First-principles data

With r²SCAN-D4//ωB97X-D3(BJ), we obtain for dissociative electron capture by gaseous GeH(NH2)2 to form the GeH(NH2)⁻ anion and neutral NH2 (remark: not checked against measurements) a thermochemical threshold energy at 0 K of 1.59 eV.
Calculations on rutile TiO2 with 1 Si for Ti in 8 formula units ((110) film clamped to the lattice of MoO2, space group Cm, the ideal rutile cell's axes a ≤ b, single domain at 0 K and fixed strain) with PBEsol (remark: the same calculation in r2SCAN+rVV10 missed its lab check; for one orientation of the dopants; the cell is polar, so this may be a frozen ferroelectric's response; undoped rutile TiO2 comes out much too soft) yield a permittivity between fields of ±1 MV/cm (normal to the film) of 82.6, a polarization induced by 1 MV/cm (normal to the film) of 7.23 μC/cm² and an energy density stored at 1 MV/cm (normal to the film) of 3.54 J/cm³.
With LC-ωPBE-D3(BJ)/SMD//B3LYP-D4, we obtain for Ge–O bond cleavage in Ge(OH)2F-OSiH3 (a cluster model of SiGe oxide) by H3PO4 in aqueous solution (3 further explicit waters, etchant at 1 mol/L, an alternative to the lowest path found, associative path) (remark: this method missed its lab check) a Gibbs energy barrier at 25 °C (largest rise from the reactants or any minimum reached first) of 51.2 kJ/mol.
Calculations on the elementary step cyclo-CH(O)CHCHCHCH* → (Cp)* + O* over Ir(211) with RPBE//rev-vdW-DF2 (remark: not checked against measurements) yield a reaction energy (each species adsorbed separately) of -0.90 eV.